Relaxed structures from a DFT study of interstitial H near the interface of SiO2 on the polar faces of GaN

They can include metastable forms and reference structures, such as a clean host or a free molecule. Learned potentials proposed many of the starting structures, and made any amorphous part.

A periodic cell (Ga158H13N150O146Si66, charge -1), relaxed in HSE06:
533
Lattice="11.0371 11.4701 0 -11.9201 11.4701 0 0.483 -0.349 25.1699" pbc="T T T"
N -9.176 8.865 0.447
N 2.304 8.863 0.442
N -3.017 7.221 0.509
N -3.466 18.69 0.522
N -6.883 11.132 0.616
N 4.594 11.13 0.614
N -2.095 4.199 0.704
N 3.225 5.746 0.726
N 0.12 6.494 0.728
N -6.065 8.03 0.694
N 5.409 8.027 0.701
N -2.54 15.668 0.707
N 5.808 16.366 0.742
N 2.783 17.219 0.718
N -0.324 17.964 0.728
N -0.767 9.58 0.828
N 1.45 11.945 0.848
N -5.673 16.363 0.755
N -1.21 21.049 0.836
N -1.165 1.203 0.915
N 1.012 3.483 0.86
N -3.758 10.37 0.853
N 7.72 10.368 0.858
N -10.029 11.945 0.863
N -1.607 12.674 0.909
N -4.723 13.41 0.908
N 6.758 13.41 0.902
N 0.569 14.954 0.852
N -7.807 14.205 0.977
N 3.671 14.205 0.963
Ga -7.403 9.365 1.226
Ga 4.071 9.364 1.228
Ga -3.464 5.45 1.265
Ga 1.883 7.077 1.273
Ga -1.221 7.753 1.262
Ga -4.277 8.563 1.33
Ga 7.197 8.562 1.338
Ga -10.45 10.103 1.329
Ga 1.03 10.103 1.321
Ga -3.907 16.915 1.277
Ga 1.439 18.547 1.27
Ga -1.666 19.221 1.264
Ga -2.501 2.449 1.444
Ga 2.766 4.008 1.447
Ga -0.354 4.754 1.372
Ga 4.999 6.216 1.382
Ga -5.16 11.599 1.4
Ga 6.316 11.6 1.395
Ga -8.199 12.368 1.367
Ga 3.278 12.369 1.358
Ga -2.942 13.916 1.445
Ga 2.324 15.479 1.435
Ga -0.798 16.222 1.371
Ga 4.559 17.689 1.37
Ga 0.564 1.718 1.509
Ga -2.022 10.905 1.498
Ga 9.455 10.904 1.503
Ga 0.123 13.187 1.499
Ga -6.038 14.669 1.539
Ga 5.44 14.672 1.523
N -1.224 7.792 3.247
N -7.384 9.333 3.222
N 4.094 9.33 3.223
N 1.459 18.534 3.246
N -1.669 19.26 3.248
N -0.328 4.738 3.325
N -3.414 5.512 3.252
N -6.486 6.273 3.307
N 4.99 6.268 3.319
N 1.902 7.06 3.252
N 7.192 8.548 3.286
N -4.283 8.552 3.28
N -10.455 10.084 3.286
N 1.024 10.083 3.279
N 6.314 11.604 3.349
N -8.238 12.374 3.342
N 3.24 12.373 3.329
N -0.774 16.207 3.324
N -3.859 16.977 3.262
N 0.586 1.692 3.425
N -2.523 2.453 3.391
N 2.771 3.991 3.376
N -2.056 10.86 3.417
N 9.42 10.86 3.422
N -5.162 11.606 3.356
N 0.144 13.161 3.415
N -2.964 13.92 3.391
N -6.046 14.673 3.449
N 5.433 14.677 3.432
N 2.329 15.463 3.364
Ga 0.123 6.538 3.908
Ga -2.968 7.276 3.939
Ga -6.058 8.065 3.922
Ga 5.415 8.062 3.929
Ga -9.126 8.83 3.933
Ga 2.35 8.83 3.934
Ga 2.78 17.258 3.941
Ga -0.318 18.007 3.903
Ga -3.411 18.741 3.944
Ga -1.187 1.184 4.029
Ga 1.003 3.488 4.004
Ga -2.101 4.257 3.966
Ga -5.158 5.013 3.976
Ga 3.219 5.784 3.955
Ga -0.734 9.558 3.955
Ga -3.834 10.33 3.981
Ga 7.638 10.327 3.976
Ga -6.929 11.093 3.968
Ga 4.546 11.092 3.962
Ga -10.006 11.86 3.971
Ga 1.472 11.862 3.965
Ga -1.627 12.653 4.03
Ga -4.719 13.385 4.025
Ga 6.753 13.385 4.01
Ga -7.83 14.163 4.012
Ga 3.648 14.163 3.995
Ga 0.561 14.957 3.996
Ga -2.544 15.718 3.974
Ga -5.6 16.479 3.992
Ga -1.175 21.024 3.952
N 1.005 3.472 5.931
N -2.1 4.256 5.913
N -5.163 5.015 5.918
N 3.235 5.773 5.897
N 0.134 6.533 5.876
N -2.965 7.288 5.897
N -6.041 8.065 5.889
N 5.432 8.057 5.897
N -9.12 8.842 5.889
N 2.357 8.837 5.89
N -0.727 9.571 5.904
N -3.828 10.336 5.932
N 7.642 10.329 5.927
N -6.923 11.101 5.927
N 4.553 11.097 5.919
N -10.019 11.861 5.92
N 1.461 11.863 5.909
N 6.742 13.395 5.941
N 3.65 14.172 5.935
N 0.564 14.945 5.92
N -2.546 15.715 5.92
N -5.607 16.48 5.935
N 2.798 17.254 5.879
N -0.308 18.007 5.868
N -3.409 18.75 5.903
N -1.166 21.037 5.901
N -1.185 1.174 5.971
N -1.623 12.643 5.967
N -4.727 13.397 5.958
N -7.831 14.174 5.958
Ga -0.323 4.744 6.533
Ga 1.912 7.049 6.506
Ga -1.201 7.804 6.54
Ga 9.421 10.828 6.546
Ga 3.215 12.374 6.549
Ga 8.505 13.934 6.537
Ga 5.426 14.699 6.548
Ga 2.325 15.479 6.53
Ga -0.768 16.216 6.522
Ga 1.471 18.521 6.498
Ga -1.644 19.269 6.536
Ga 0.602 1.682 6.569
Ga 2.759 4.004 6.56
Ga -3.417 5.523 6.593
Ga -6.482 6.287 6.563
Ga 4.992 6.279 6.576
Ga -4.279 8.56 6.573
Ga 7.195 8.552 6.572
Ga -7.356 9.32 6.573
Ga 4.118 9.319 6.572
Ga -10.455 10.089 6.576
Ga 1.023 10.096 6.575
Ga -2.051 10.841 6.573
Ga -5.151 11.609 6.575
Ga 6.32 11.608 6.564
Ga -8.261 12.373 6.557
Ga 0.159 13.152 6.572
Ga -2.958 13.919 6.573
Ga -6.046 14.692 6.568
Ga -3.856 16.98 6.604
N 1.937 7.05 8.431
N 1.494 18.53 8.422
N 0.616 1.674 8.524
N 2.73 4.015 8.497
N -0.327 4.721 8.473
N -6.468 6.288 8.519
N 5.001 6.273 8.536
N -1.206 7.804 8.486
N -4.266 8.566 8.531
N 7.206 8.557 8.535
N -7.34 9.321 8.541
N 4.139 9.319 8.54
N -10.454 10.098 8.549
N 1.029 10.104 8.536
N -2.026 10.835 8.519
N 9.441 10.818 8.491
N -5.142 11.614 8.521
N 6.335 11.614 8.515
N -8.272 12.379 8.501
N 3.215 12.381 8.489
N 0.185 13.155 8.51
N -2.962 13.906 8.504
N 8.491 13.932 8.461
N -6.055 14.697 8.513
N 5.422 14.71 8.489
N 2.313 15.502 8.451
N -0.779 16.209 8.45
N -1.654 19.278 8.484
N -3.433 5.519 8.554
N -3.873 16.973 8.567
Ga 0.167 6.528 9.002
Ga 9.835 12.65 9.011
Ga 3.622 14.209 9.039
Ga -0.276 18.003 8.995
Ga -2.096 4.229 9.127
Ga 2.338 8.808 9.133
Ga -6.92 11.142 9.113
Ga 4.553 11.142 9.112
Ga -1.591 12.648 9.125
Ga 6.732 13.425 9.123
Ga -7.855 14.203 9.061
Ga 0.564 14.964 9.136
Ga -2.525 15.681 9.149
Ga 2.792 17.258 9.149
Ga 1.906 20.275 9.143
Ga 0.986 3.467 9.185
Ga 3.224 5.779 9.177
Ga -2.955 7.296 9.202
Ga -6.001 8.037 9.207
Ga 5.468 8.028 9.205
Ga -0.715 9.555 9.21
Ga 7.681 10.345 9.161
Ga -3.79 10.35 9.18
Ga -10.003 11.869 9.227
Ga 1.474 11.884 9.241
Ga -4.729 13.412 9.153
Ga -5.644 16.455 9.248
Ga 5.833 16.465 9.235
Ga -3.398 18.752 9.199
Ga -1.167 21.019 9.202
N 0.232 6.517 10.868
N 9.8 12.662 10.887
N -7.918 14.235 10.943
N 3.568 14.24 10.917
N -0.217 18.029 10.86
N -1.557 12.651 11.014
N -2.112 4.211 11.062
N 3.238 5.77 11.097
N -9.086 8.821 11.092
N 2.383 8.804 11.075
N -3.738 10.37 11.11
N 7.748 10.371 11.107
N -6.941 11.168 11.072
N 4.553 11.155 11.086
N -4.765 13.416 11.098
N 6.694 13.432 11.069
N 0.526 15.009 11.064
N -2.537 15.653 11.089
N 2.815 17.277 11.061
N 0.908 3.434 11.205
N -2.957 7.28 11.18
N -5.979 8.063 11.226
N 5.489 8.054 11.222
N -0.664 9.477 11.206
N 1.518 11.886 11.241
N 5.786 16.436 11.247
N -3.405 18.736 11.177
N -1.132 20.966 11.23
N -9.985 11.878 11.288
N -5.694 16.426 11.259
Ga -7.324 9.364 11.47
Ga 4.132 9.351 11.454
Ga -0.367 4.848 11.607
Ga -0.777 16.324 11.576
Ga 0.444 1.58 11.688
Ga -1.112 7.617 11.652
Ga -1.937 10.878 11.733
Ga 9.542 10.915 11.665
Ga -5.112 11.621 11.723
Ga 6.362 11.635 11.682
Ga -8.16 12.52 11.723
Ga 3.305 12.525 11.703
Ga -2.936 13.838 11.718
Ga 8.486 13.892 11.656
Ga -6.177 14.58 11.715
Ga 5.281 14.595 11.707
Ga 2.292 15.507 11.729
Ga -1.57 19.075 11.665
Ga 2.73 4.004 11.78
Ga -3.449 5.46 11.763
Ga 1.904 7.013 11.773
Ga -3.879 16.902 11.767
Ga 1.47 18.481 11.76
Ga -4.197 8.637 11.904
Ga 7.275 8.62 11.873
Ga 1.097 10.065 11.889
Ga 0.133 13.216 11.856
Ga 0.648 21.5 11.912
Ga 4.919 6.271 11.964
Ga 4.478 17.753 11.95
O -0.841 6.028 13.065
O -1.282 17.483 13.057
O 10.507 11.794 13.175
O -7.048 13.49 13.193
O 4.425 13.514 13.182
H 2.74 3.933 13.31
H 1.696 6.923 13.286
H 2.327 15.453 13.258
H 1.255 18.374 13.27
O -5.467 11.108 13.396
O -1.4 11.222 13.435
O 6.202 11.317 13.423
O -3.098 13.289 13.436
H 0.223 13.442 13.378
O 8.504 13.463 13.417
O -3.288 5.286 13.551
O 1.496 9.727 13.623
O -3.736 16.762 13.557
O -4.082 8.912 13.71
O 7.398 8.952 13.664
O 0.91 21.139 13.663
O 4.759 6.402 13.792
O 4.295 17.833 13.777
Si -1.874 5.565 14.242
Si 9.375 12.394 14.239
Si -2.305 16.99 14.236
Si -2.31 12.204 14.343
Si 7.063 10.367 14.382
Si -4.587 10.268 14.454
O 8.484 11.126 14.737
Si -6.994 13.835 14.802
Si 4.475 13.876 14.787
Si -9.21 9.431 14.948
Si 2.345 9.467 14.944
O -5.897 15.046 14.895
O 5.586 15.075 14.877
O -1.807 15.631 14.927
O 2.67 19.522 14.931
O -1.346 4.24 14.98
O 3.091 8.033 14.997
O 3.53 10.586 14.968
O -8.134 10.651 14.999
O -3.38 11.191 15.043
Si 3.901 6.645 15.139
Si 3.422 18.099 15.109
O 2.815 5.432 15.328
O -1.887 6.802 15.286
O -8.444 14.326 15.321
O 3.029 14.366 15.306
O 2.297 16.917 15.296
O -2.298 18.211 15.303
O -0.908 1.665 15.46
O -1.445 13.036 15.453
O 0.961 3.475 15.704
O -5.637 10.05 15.687
O 6.092 10.239 15.687
O -6.549 12.584 15.71
O 4.934 12.645 15.718
O 0.486 14.873 15.701
Si -0.607 3.184 15.942
Si 2.48 3.974 15.934
Si -1.087 14.552 15.893
Si 1.982 15.446 15.905
O -4.145 5.797 16.03
Si -6.896 11.018 15.982
Si 4.717 11.055 15.963
O -4.571 17.24 16.046
Si -5.178 15.721 16.181
Si 6.305 15.741 16.166
O 1.45 9.594 16.273
O 0.977 20.925 16.307
Si -3.001 6.9 16.438
Si -3.42 18.339 16.444
O -6.755 6.706 16.526
O 4.767 6.733 16.552
O 8.151 8.446 16.653
O -3.354 8.467 16.677
O -4.069 14.692 16.724
O 7.436 14.726 16.704
O -1.062 9.852 16.859
O -1.496 21.309 16.898
O -6.331 15.859 17.314
O 5.16 15.858 17.311
O -1.618 14.726 17.442
O -1.159 3.31 17.478
O 2.625 4.053 17.52
Si -2.535 9.611 17.496
Si 0.421 9.586 17.486
Si 8.943 9.587 17.502
O -7.354 10.803 17.515
O 4.236 10.778 17.482
O 2.142 15.561 17.489
Si -0.024 21.017 17.534
O -3.481 10.896 17.728
O 8.026 10.905 17.696
Si 4.787 17.348 17.846
Si 5.244 5.878 17.867
O -2.406 6.416 17.862
O -2.834 17.884 17.88
Si -2.69 3.159 18.047
Si -3.131 14.599 18.047
O 0.487 8.158 18.277
O 0.011 19.614 18.359
O -10.613 10.766 18.524
O 0.834 10.782 18.518
O -4.919 6.377 18.683
O 6.577 6.358 18.706
O -3.395 13.228 18.846
O 8.103 13.238 18.815
Si 2.708 4.825 18.915
O 4.035 5.761 18.93
Si 2.261 16.293 18.9
O 3.586 17.233 18.915
O 9.281 9.131 19.024
O -2.149 9.165 19.014
Si -7.113 11.276 19.039
Si 4.399 11.264 19.013
Si -3.983 11.738 19.023
Si 7.519 11.746 19
O -3.156 4.313 19.095
O 1.421 5.779 19.15
Si -3.384 5.922 19.056
O -3.573 15.769 19.093
Si -3.806 17.373 19.07
O -5.572 11.714 19.179
O 5.932 11.73 19.176
O 0.979 17.234 19.196
O -7.987 12.617 19.302
O 3.498 12.59 19.259
Si 0.952 7.274 19.555
Si 0.514 18.723 19.615
O 2.404 15.078 19.935
O 2.809 3.627 19.976
O -7.517 10.031 20.021
O 3.977 10.021 19.993
Si -10.778 11.282 20.058
Si 0.698 11.293 20.053
O 2.237 7.998 20.213
O 1.599 1.345 20.316
O 8.101 11.041 20.346
O 1.173 12.82 20.304
Si -8.856 13.545 20.31
Si 2.646 13.528 20.276
O 1.803 19.456 20.254
O -2.911 6.58 20.446
Si -2.096 10.073 20.358
Si 9.373 10.055 20.356
O -3.389 11.034 20.365
O -0.839 11.08 20.481
O 10.637 11.052 20.454
O -3.337 18.025 20.465
O -0.282 7.104 20.616
O -0.711 18.551 20.683
Si -8.659 9.331 20.944
Si 2.825 9.331 20.915
O -9.876 10.388 21.048
O 1.616 10.395 21.026
Si -1.74 7.333 21.275
Si -2.181 18.79 21.302
O -2.028 8.915 21.467
O -2.476 20.375 21.473
O 3.507 13.637 21.638
O -8.003 13.653 21.677
O 3.221 8.896 22.436
O -6.579 11.522 22.351
O 4.902 11.509 22.351
O -8.258 8.913 22.466
O -1.843 6.746 22.808
Si -7.107 12.957 22.809
Si 4.381 12.952 22.792
O -2.288 18.212 22.835
O -5.757 8.972 23.42
O 5.714 8.967 23.426
O 4.931 4.506 23.504
O -0.42 4.609 23.549
O 1.122 7.654 23.531
O 5.59 13.728 23.55
O 4.486 15.97 23.499
O 0.675 19.127 23.54
O -1.681 2.241 23.621
O -3.113 4.412 23.64
O 2.335 5.051 23.574
O -5.898 13.729 23.568
O -2.128 13.713 23.622
O -3.559 15.884 23.648
O -0.861 16.075 23.552
O 1.893 16.53 23.565
O -4.505 6.576 23.661
O 6.966 6.573 23.672
O 0.679 12.649 23.739
O 1.122 1.185 23.752
O 4.267 6.929 23.823
O -3.162 8.645 23.837
O 8.31 8.643 23.846
Si 2.301 8.697 23.777
Ga -5.877 10.713 23.789
O -1.573 10.659 23.837
Ga 5.602 10.709 23.793
O 9.907 10.656 23.843
O -4.132 11.23 23.82
O 7.347 11.227 23.823
O 3.836 18.398 23.816
Si 1.848 20.173 23.796
Ga 0.771 5.903 23.939
Si -2.952 7.061 23.94
O -9.817 10.208 23.886
O 1.685 10.207 23.867
O 3.251 12.531 23.945
Ga 0.326 17.373 23.939
O -8.224 12.516 23.966
Ga -5.318 15.483 23.973
Ga 6.162 15.483 23.961
Si -3.403 18.528 23.958
Ga -0.622 0.896 24.113
Si -1.682 3.778 24.052
Si 3.782 5.396 24.102
Si -5.74 7.572 24.096
Si 5.731 7.569 24.104
Ga -1.065 12.368 24.107
Si -2.127 15.248 24.055
Si 3.341 16.869 24.094
Si -3.035 10.176 24.257
Si 8.444 10.173 24.262
Si -9.604 11.754 24.278
Si 1.88 11.755 24.262
H 1.506 3.078 25.009
H -0.342 9.35 24.984
H 7.217 13.022 25.048
H 1.059 14.552 25
H -0.782 20.821 24.991
H -4.268 13.025 25.054
H -7.242 13.871 25.133
H 4.23 13.87 25.119
